Simulation summary

Within r²SCAN, Co substituting for Zr (3-fold site) in hexagonal ZrO (P-62m) (1 in 18) is found to have a length of lattice vector a of 5.270 Å, a length of lattice vector c of 3.179 Å, a ⟨d_NN⟩ (dopant site, 3-fold coordination) of 2.264 Å and a relative change in volume per atom of -0.958 %.
Co1 Fe1 Ga1 Rh1 (F4̄3m) was studied in r²SCAN, where its length of lattice vector a equals 5.863 Å, its mass per unit volume equals 9.473 g/cc, its average nearest-neighbor distance ⟨d_NN⟩ equals 2.539 Å and its smallest interatomic separation equals 2.539 Å.
Ag at the Cu position in Cu1 La1 Pd1 Y1 (F4̄3m) (site fraction 1/8) was studied in r²SCAN, where its length of lattice vector a equals 7.179 Å, its ⟨d_NN⟩ (dopant site, 8-fold coordination) equals 3.162 Å and its relative change in volume per atom equals 0.831 %.
Within r²SCAN, Cu at the Ag position in Ag1 Mg4 Pt2 (R3̄m) (site fraction 1/4) is found to have a length of lattice vector a of 4.495 Å, a length of lattice vector c of 21.38 Å, a ⟨d_NN⟩ (dopant site, 14-fold coordination) of 2.905 Å and a relative change in volume per atom of -1.004 %.
Cl1 H1 Ni1 O1 (R3m) was studied in PBEsol, where its length of lattice vector a equals 3.246 Å, its length of lattice vector c equals 16.52 Å, its mass per unit volume equals 3.671 g/cc, its average nearest-neighbor distance ⟨d_NN⟩ equals 1.568 Å and its smallest interatomic separation equals 0.984 Å. Measurements on Cl1 H1 Ni1 O1 (C19 type, hexagonal 6-layer cell, R-3m) find a density of 3.57 g/cm³ (293 K, displacement in decalin).
Te substituting for Si in Ca3SiO (Imma) (1 in 6) was studied in r²SCAN, where its length of lattice vector a equals 6.652 Å, its lattice constant b equals 9.422 Å, its length of lattice vector c equals 6.666 Å, its ⟨d_NN⟩ (dopant site, 12-fold coordination) equals 3.422 Å and its relative change in volume per atom equals 0.711 %.
Within r²SCAN, Al at the Ge position (site 2 of 3) in Ge4 In1 Pd3 Sr2 (C222) (site fraction 1/12) is found to have a length of lattice vector a of 6.151 Å, a lattice constant b of 6.185 Å, a length of lattice vector c of 10.85 Å, a ⟨d_NN⟩ (dopant site, 4-fold coordination) of 2.523 Å and a relative change in volume per atom of -0.214 %.
La2 Ru1 Zn4 (P4/nmm) was studied in r²SCAN, where its length of lattice vector a equals 7.153 Å, its length of lattice vector c equals 5.447 Å, its mass per unit volume equals 7.630 g/cc, its average nearest-neighbor distance ⟨d_NN⟩ equals 2.644 Å and its smallest interatomic separation equals 2.476 Å.
Within PBEsol, Co1 Cr2 Ge1 (F4̄3m) (remark: doubtful) is found to have a length of lattice vector a of 5.694 Å, a mass per unit volume of 8.476 g/cc, an average nearest-neighbor distance ⟨d_NN⟩ of 2.466 Å and an average bond length from Cr to its 8 closest atoms of 2.466 Å.
Al4 Ga1 N5 (I4/m) was studied in HSE06, where its length of lattice vector a equals 6.439 Å, its length of lattice vector c equals 4.068 Å, its mass per unit volume equals 4.878 g/cc, its average nearest-neighbor distance ⟨d_NN⟩ equals 2.008 Å and its average bond length from Ga to its 6 closest atoms equals 2.063 Å.
Within r²SCAN, Sn at the In position (next to 6 Ag and 2 In) in Ag8 In3 Sr3 (C2/m) (site fraction 1/6) is found to have a length of lattice vector a of 10.95 Å, a lattice constant b of 14.29 Å, a length of lattice vector c of 4.770 Å, a ⟨d_NN⟩ (dopant site, 8-fold coordination) of 3.042 Å and a relative change in volume per atom of 0.180 %.
Within r²SCAN, Mg2 Se1 Te3 Zn2 (P1) is found to have a length of lattice vector a of 4.354 Å, a lattice constant b of 7.525 Å and a length of lattice vector c of 7.611 Å.
Cu2Al (Cmcm) was studied in r²SCAN, where its length of lattice vector a equals 7.990 Å, its lattice constant b equals 4.362 Å, its length of lattice vector c equals 4.239 Å, its mass per unit volume equals 6.927 g/cc, its average nearest-neighbor distance ⟨d_NN⟩ equals 2.525 Å and its smallest interatomic separation equals 2.525 Å.
Within r²SCAN, Ge1 Si2 Sn3 (Cm) is found to have a length of lattice vector a of 14.15 Å, a lattice constant b of 4.251 Å and a length of lattice vector c of 6.057 Å.
Within r²SCAN, S at the P position in chalcopyrite CdGeP₂ (site fraction 1/16) is found to have a length of lattice vector a of 5.759 Å, a length of lattice vector c of 10.92 Å, a ⟨d_NN⟩ (dopant site, 4-fold coordination) of 2.541 Å and a relative change in volume per atom of 0.745 %.
Ge5Si9C2 (Pmm2) was studied in r²SCAN, where its length of lattice vector a equals 3.720 Å, its lattice constant b equals 14.93 Å and its length of lattice vector c equals 5.259 Å.
Within r²SCAN, In4AlN5 (I-4m2) is found to have a length of lattice vector a of 3.434 Å and a length of lattice vector c of 24.45 Å.
Within HSE06, H at the O position in Ge1 Hf1 O4 (I4₁/a) (site fraction 1/16) is found to have a length of lattice vector a of 4.881 Å, a length of lattice vector c of 10.44 Å, a mean distance between the dopant and the closest atom of 1.983 Å and a relative change in volume per atom of 0.496 %.
Within HSE06, Sc2 Se3 (P2₁/m) is found to have a length of lattice vector a of 6.739 Å, a lattice constant b of 3.861 Å, a length of lattice vector c of 9.754 Å, a mass per unit volume of 4.380 g/cc, an average nearest-neighbor distance ⟨d_NN⟩ of 2.643 Å and a lattice angle β of the conventional cell of 102.5 deg. In the lab, Sc2 Se3 (Sc2S3 type, orthorhombic, Fddd) shows a density of 4.55 g/cm³ (298 K).
Sn3Si5 (Fmm2) was studied in r²SCAN, where its length of lattice vector a equals 8.224 Å, its lattice constant b equals 8.307 Å and its length of lattice vector c equals 11.75 Å.
Within HSE06, Ca at the Sr position (14-fold site) in O2 Sn3 Sr9 (P3̄m1) (with 11.1% calcium) is found to have a length of lattice vector a of 7.349 Å, a length of lattice vector c of 9.009 Å, a ⟨d_NN⟩ (dopant site, 2-fold coordination) of 2.440 Å and a relative change in volume per atom of -1.951 %.
B4 Ga1 P4 Sb1 (Imm2) was studied in r²SCAN, where its length of lattice vector a equals 3.412 Å, its lattice constant b equals 3.415 Å and its length of lattice vector c equals 24.74 Å.
Within r²SCAN, As at the N position (site 3 of 4) in Ga1 In5 N4 Sb2 (Cm) (with 12.5% arsenic) is found to have a length of lattice vector a of 14.62 Å, a lattice constant b of 3.889 Å, a length of lattice vector c of 9.124 Å, a ⟨d_NN⟩ (dopant site, 4-fold coordination) of 2.573 Å and a relative change in volume per atom of 5.674 %.
Fe1 Mn1 Si2 Zr1 (I4̄m2) was studied in r²SCAN, where its length of lattice vector a equals 3.700 Å and its length of lattice vector c equals 10.53 Å.